First-principles data

| Formula | Space group | Case | Method | Result | measured |
|---|---|---|---|---|---|
| KCr3Se3 | P63/m | - | r²SCAN | mean atoms-in-molecules (AIM) basin volume for K 21.8 Å³; mean atoms-in-molecules (AIM) basin volume for Cr 13.3 Å³; mean atoms-in-molecules (AIM) basin volume for Se 33.3 Å³ | - |
| Y4Ga12Ge | Im-3m | - | r²SCAN | density of states at the Fermi level 0.57 per eV per atom | - |
| orthorhombic SrHf2F11 | No. 72 | - | r²SCAN | μ_0M_s 0.052 T; degree of spin polarisation at the Fermi energy -100 % | - |
| orthorhombic BaYAuTe3 | No. 62 | - | r²SCAN+rVV10 | normalized first moment of the occupied Te 5s projected density of states about the VBM -11.19 eV; 5p-projected electron count per Te site in the occupied bands 4.8; normalized first moment of the occupied Te 5p projected density of states about the VBM -2.66 eV | - |
| Cu3Nb(PO4)4 | Pm | - | r²SCAN | elastic modulus c46 9.7 GPa | - |
| FePd5Cu6 | Immm | - | r²SCAN | Pd–Cu nearest-neighbor distance 2.56 Å; Fe–Cu nearest-neighbor distance 2.62 Å | - |
| orthorhombic VMo3P2 | No. 71 | - | r²SCAN | mean imaginary part of the interband dielectric function from 800 to 2500 nm 40 | - |
| rhombohedral Rb4V6O12(TeO6)(TeO3)2 | No. 167 | - | r²SCAN | E(VB) − E(VB−1) 0.00 eV | - |
| cubic Ta4Ru2N | No. 227 | - | r²SCAN | Drude plasma energy ħΩ_p 2.04 eV; rms Fermi velocity ⟨v_F²⟩^(1/2) 3.21 ×10⁵ m/s; ρ0 × λ 40.3 ×10⁻¹⁶ Ω m² | - |
| tetragonal GdRh2B2C | No. 139 | - | r²SCAN | abs. cross section per particle volume (small sphere in water, 400–700 nm) 15 μm²/μm³; abs. cross section per particle volume (small sphere in water, 700–1350 nm) 6.5 μm²/μm³ | - |
| tetragonal TaIr2Pd | No. 123 | - | r²SCAN | EFG Vzz (Ta) -6.20 ×10²¹ V/m²; (Vxx − Vyy)/Vzz at the Ta site 0.00; magnitude of the Ta quadrupole coupling constant 475 MHz; Ta NQR frequency ν_NQR (highest line) 102 MHz; EFG Vzz (Pd) -2.19 ×10²¹ V/m²; (Vxx − Vyy)/Vzz at the Pd site 0.00 | - |
| NpAs | Fm-3m | - | r²SCAN | local magnetic moment on Np 3.64 Bohr magnetons; local magnetic moment on As -0.12 Bohr magnetons | ordered moment = 2.5 μB (for Np, 4.2 K) |
| orthorhombic NaLiZnH4 | No. 63 | - | r²SCAN | Zn–H nearest-neighbor distance 1.62 Å; Li–H nearest-neighbor distance 1.93 Å; Na–H nearest-neighbor distance 2.27 Å | - |
| hexagonal Ta4InSiC2 | No. 187 | - | r²SCAN | Ta 5d partial density of states at the Fermi level per eV per Ta atom 0.51; In 5s partial density of states at the Fermi level per eV per In atom 0.017; In 5p partial density of states at the Fermi level per eV per In atom 0.10; Si 3p partial density of states at the Fermi level per eV per Si atom 0.31; C 2p partial density of states at the Fermi level per eV per C atom 0.069 | - |
| rhombohedral ScMg8Pd6 | No. 148 | - | r²SCAN | bare intraband plasma frequency ħω_p 4.61 eV; minimum unscreened plasma energy over polarizations 4.37 eV; energy of the lowest plasmon mode 7.73 eV; plasmonic figure of merit −ε′/ε″ at 633 nm 1.1; solar absorptance at zero transmittance 28 %; luminous transmittance of a 10 nm thick film 39 % | - |
| tetragonal Sr4CaFe5O15 | No. 83 | - | r²SCAN+U | mean atoms-in-molecules (AIM) basin volume for Sr 15.0 Å³; mean atoms-in-molecules (AIM) basin volume for Ca 11.8 Å³; mean atoms-in-molecules (AIM) basin volume for Fe 6.6 Å³; mean atoms-in-molecules (AIM) basin volume for O 11.8 Å³ | - |
| Ni9Ga2Te | P4/mmm | - | r²SCAN | bulk resistivity times mean free path along the axis where the product is largest 55.6 ×10⁻¹⁶ Ω m²; transport spin polarization Pt 59 % | - |
| tetragonal K2MgSnO4 | No. 82 | - | HSE06 | theoretical minimum direct energy gap 4.42 eV; theoretical Eg (with SOC) 4.41 eV; theoretical min. direct gap (incl. SOC) 4.41 eV | - |
| orthorhombic RbNaMo3O10 | No. 62 | - | r²SCAN | E(VB) − E(VB−1) 0.00 eV | - |
| orthorhombic CaAg2TeS4 | No. 74 | - | r²SCAN | Drude plasma energy ħΩ_p 0.63 eV; rms Fermi velocity ⟨v_F²⟩^(1/2) 2.60 ×10⁵ m/s; ρ0 × λ 375 ×10⁻¹⁶ Ω m²; plasma frequency along the direction where it is lowest 0.47 eV; ħω_p (max) 0.72 eV; ρλ product along the best axis 281 ×10⁻¹⁶ Ω m² | - |
| monoclinic LiAg2UCl8 | No. 10 | - | r²SCAN+rVV10 shifted to the HSE06 gap | static index of refraction (electronic only) 2.13; electronic contribution to the dielectric constant 4.53; refractive index at a wavelength of 589 nm 2.43; long-wavelength birefringence 0.076; birefringence at a wavelength of 589 nm 0.080; direct absorption edge (α = 1 μm⁻¹) 1.81 eV | - |
| tetragonal PaRuAsH | No. 129 | Mössbauer signal from 99Ru nuclei | r²SCAN | δIS (Ru, rel. to Ru metal) -0.49 mm/s; nuclear quadrupole coupling constant of ruthenium -0.12 mm/s; EFG Vzz (Ru) -1.53 ×10²¹ V/m²; (Vxx − Vyy)/Vzz at the Ru site 0.00 | - |
| trigonal TlAgCdCl6 | No. 163 | - | r²SCAN+rVV10 | EFG Vzz (Tl) 1.86 ×10²¹ V/m²; (Vxx − Vyy)/Vzz at the Tl site 0.00; EFG Vzz (Ag) -1.03 ×10²¹ V/m²; (Vxx − Vyy)/Vzz at the Ag site 0.00; EFG Vzz (Cd) 0.72 ×10²¹ V/m²; (Vxx − Vyy)/Vzz at the Cd site 0.00 | - |
| monoclinic SrAu6In2Al2 | No. 12 | - | r²SCAN | bulk resistivity times mean free path along the axis where the product is largest 21.6 ×10⁻¹⁶ Ω m² | - |
| monoclinic YCu2Sn2 | No. 11 | - | r²SCAN | interband ε2 at 0.5 eV 60; interband ε2 at 0.75 eV 41; interband ε2 at 1 eV 25; interband ε2 at 1.25 eV 20; interband ε2 at 1.5 eV 20; interband ε2 at 2 eV 22 | - |
| orthorhombic RbGe2N3 | No. 36 | - | r²SCAN | energy above hull (E_hull) 7 meV atom⁻¹; cohesive energy per atom 4.00 eV per atom; ρ 5.63 g/cm^3 | - |
| MgCo6Ge6 | Immm | - | r²SCAN | mean imaginary part of the interband dielectric function from 800 to 2500 nm 20 | - |
| tetragonal ZrSiSb | No. 129 | - | r²SCAN | nearest-neighbour spacing d(Si–Si) 2.65 Å; Zr–Si nearest-neighbor distance 2.83 Å; Zr–Sb nearest-neighbor distance 2.95 Å | - |
| tetragonal RhPd2Cu5 | No. 139 | - | r²SCAN | μ_0M_s 0.044 T; degree of spin polarisation at the Fermi energy -32 % | - |
| Zr2Ni2InSb | Pm | - | r²SCAN | E(VB) − E(VB−1) 0.07 eV | - |
| monoclinic Sr2SiTe2Se2 | No. 11 | - | r²SCAN+rVV10 | elastic modulus c46 -2.1 GPa | - |
| monoclinic ZrCo2B2 | No. 11 | - | r²SCAN | mean atoms-in-molecules (AIM) basin volume for Zr 11.8 Å³; mean atoms-in-molecules (AIM) basin volume for Co 11.0 Å³; mean atoms-in-molecules (AIM) basin volume for B 8.8 Å³ | - |